DFT results

DFT (PBEsol) predicts that Fe2Al in P-3m1 has a magnetic moment per atom of 1.38 Bohr magnetons per atom.
TM predicts that CaMg3Se4 in #8 (at 3 GPa) has a computed VBM–CBM gap of 2.16 eV.
SevenNet-l3i5 (machine-learned potential) gives Ti4WCo3 in #123 a min. optical phonon freq. at Γ (imag. as negative) of 22.12 cm-1.
PET-OMat-S+D3(BJ) (machine-learned potential) predicts that BaCaPBr in #160 has a min. optical phonon freq. at Γ (imag. as negative) of 69.43 cm-1, a κ_l,avg (300 K) of 1.726 W m-1 K-1, a κ_L (⊥ c, 300 K) of 1.966 W m-1 K-1, a κ_L,c(300 K) of 1.244 W m-1 K-1 and an average κ_L at room temperature (isotopically pure) of 1.735 W m-1 K-1.
DFT (PBEsol) gives TiNb2C2 in #71 a longitudinal sound speed in the polycrystalline material of 7.473 km/s, a transverse elastic wave velocity in the polycrystal of 4.242 km/s and a Debye temperature Θ_D from the average sound velocity of 603.2 K.
DFT (PBEsol) gives ordered Mg0.8Zn0.2O in #87 (remark: doubtful) a hole effective mass (harmonic mean over directions) of 2.360 m_e.
DFT (PBEsol) predicts that NiSi in C2/m (on the lattice of PtSi) has a ⟨d_NN⟩ of 2.370 angstrom and an average distance from the Ni site to its 4 nearest neighbors of 2.380 angstrom.
DFT-LDA gives Ti3MoSi2 in P-3m1 a density of states within about 0.2 eV of the Fermi energy of 0.756 states/eV per atom.
DFT-LDA gives AsSeBr in #11 a cell volume per atom of 24.6 A^3/atom.
DFT (PBEsol) predicts that CdAlSbSe in #160 has a stiffness matrix element C13 of 32.38 GPa, a stiffness matrix element C33 of 95.98 GPa, a stiffness matrix element C44 of 19.14 GPa, a Poisson's ratio (Voigt–Reuss–Hill average) of 0.312, a longitudinal sound speed in the polycrystalline material of 4.069 km/s and a transverse elastic wave velocity in the polycrystal of 2.125 km/s.
DFT (PBEsol) predicts that ordered Ga0.5Al0.5P0.75As0.25 in #42 has a static dielectric constant κ of 12.0.
HSE06 hybrid DFT predicts that CdSb2 in P43212 has an effective mass of electrons of 0.12 m_e.
DFT (PBEsol) gives SrPbSSe in #160 a density of 6.054 g/cm³, a ⟨d_NN⟩ of 3.000 angstrom, a cell length a of 4.280 angstrom, a lattice parameter c of 21.05 angstrom and an average distance from the Sr site to its 6 nearest neighbors of 3.027 angstrom.
DFT (PBEsol) predicts that Ag2AsOF5 in #44 (remark: doubtful: two programs disagree under PBEsol) has a computed E_g^dir of 1.314 eV.
DFT (PBEsol) gives ordered Al0.8Ga0.2P0.8As0.2 in #44 a hole effective mass (harmonic mean over directions) of 0.315 m_e.
r2SCAN+D3(BJ)-ATM+SOC gives Rb2ScInIBr5 in #1 a ΔE_mix vs. R-3 Rb2ScInI6 and R-3 Rb2ScInBr6 of -3.572 meV/atom.
HSE06 hybrid DFT predicts that MgAlIn2 in I-4m2 (+1.5% biaxial strain in the (001) plane) has a density of states within about 0.2 eV of the Fermi energy of 0.365 states/eV per atom, a mean magnitude of the group velocity on the Fermi surface of 13.17 10⁵ m/s and a mean in-plane stress (negative in compression) of 1.456 GPa.
DFT (PBEsol) gives stannite Cu2CdSnTe4 a min. optical phonon freq. at Γ (imag. as negative) of 41.67 cm-1.
PBEsol+SOC gives CoNiCd2 in P4/mmm a density of states within about 0.2 eV of the Fermi energy of 1.198 states/eV per atom, a highest spin moment of any atom of 1.323 μB and a highest atom-resolved orbital moment m_L in absolute value of 0.128 μB.
r2SCAN+SOC predicts that V3GaC2 in P63/mmc has a cell volume per atom of 10.8 A^3/atom.
DFT (PBEsol) predicts that RuIrGa2 in #123 has a Debye temperature Θ_D from the average sound velocity of 389.8 K.
HISS gives Li in Im-3m (-1.2% uniaxial strain along [001]) a density of states within about 0.2 eV of the Fermi energy of 0.395 states/eV per atom, a mean magnitude of the group velocity on the Fermi surface of 10.37 10⁵ m/s, an E_strained − E_unstrained of -0.146 meV/atom and a stress along the uniaxial loading direction (positive for tension) of 0.061 GPa.
MACE-MPA-0+D3(BJ) (machine-learned potential) gives SrCd5O6 in #12 a cell volume per atom of 13.8 A^3/atom.
r2SCAN meta-GGA predicts that Nb2Ni3Co in #166 has a min. optical phonon freq. at Γ (imag. as negative) of -25.47 cm-1.
r2SCAN meta-GGA predicts that ZrS2 in C2/m has a cell volume per atom of 23.2 A^3/atom.
DFT (PBEsol) predicts that SrTiPt in #129 (on the lattice of SrHfPt) has a computed VBM–CBM gap of 0.00 eV.
MACE-MPA-0+D3(BJ) (machine-learned potential) gives CsLiMgS2 in #119 a cell volume per atom of 24.1 A^3/atom.
PET-MAD-S 1.6 (machine-learned potential) gives BaCdIn3 in I-4m2 a cell volume per atom of 29.3 A^3/atom.
PET-OMat-S (machine-learned potential) gives LiYSn2 in #139 a G_Hill of 17.52 GPa, an isotropic Young's modulus in the Voigt–Reuss–Hill (VRH) scheme of 47.04 GPa, a stiffness matrix element C11 of 71.23 GPa, a stiffness matrix element C12 of 32.81 GPa, a stiffness matrix element C13 of 36.37 GPa and a stiffness matrix element C33 of 101.5 GPa.
PET-OMat-S (machine-learned potential) predicts that Ag2B in #164 has a cell volume per atom of 14.2 A^3/atom.
MACE-MPA-0 (machine-learned potential) predicts that Hf2ZrN in #65 (remark: without LO-TO splitting) has an ω_max(Γ) of 401 cm-1.
r2SCAN meta-GGA predicts that Mo2N in #166 (at 4 GPa) has a computed VBM–CBM gap of 0.00 eV. When Mo2N (phase not stated) at ambient pressure is measured, the band gap is 0 eV (a metal, no gap).